r²SCAN run on Ti substituting for Si at the coincidence interface of tetragonal WSi2(110) with N-terminated TiN(111), lowest-energy site, one solute atom per 0.71 nm², 4:9 surface unit cell match, twist angle 0.2°, TiN strain 1.2% and 0.4% (remark: an idealized interface, with no sites tried inside the TiN) finished: distance from the Ti solute to the nearest N atom = 1.98 Å, distance from the Ti solute to the nearest Si atom = 2.53 Å, net Bader charge of the Ti solute = 1.66 e, Voronoi polyhedral volume of the Ti solute atom = 13.7 Å³